Simulation summary

a Sb_2O≡Ga• centre near the interface of Al₂O₃ on Ga-terminated GaSb(001) (0.0 Å below interface 1 on the GaSb side, top Al₂O₃/cation-terminated GaSb(001) interface) was studied in HSE (remark: one site in one model; this method failed its lab check on Si and SiC), where its trap level (+1/-1) below EC of GaSb equals 0.19 eV, its +1/-1 trap level above the valence band edge of amorphous Al₂O₃ equals 3.44 eV and its EC − Et (+1/-1, a-Al₂O₃) equals 1.99 eV.